Calculated properties

1. CdSbP (C2): r2SCAN+rVV10 electron DOS effective mass 0.34 m0, conduction band effective density of states Nc at 300 K 4.9e+18 cm⁻³, energy distance from the lowest conduction band to the next 1.99 eV, effective mass (holes) 0.17 m0, hole DOS effective mass 0.51 m0, valence band effective density of states Nv at 300 K 9.1e+18 cm⁻³
2. CoAgS2 (P63/mmc): r²SCAN mean Bader charge on silver atoms 0.31 e, mean Bader charge on cobalt atoms 0.82 e, mean Bader charge on sulfur atoms -0.56 e